formula; theory; shortest C–Ru bond length between adsorbate and surface [Å]; carbon–carbon bond length in the adsorbate [Å]; C–O bond length in the adsorbate [Å]
CCO adsorbed on Ru(10-11); rev-vdW-DF2; 2.16; 1.34; 1.16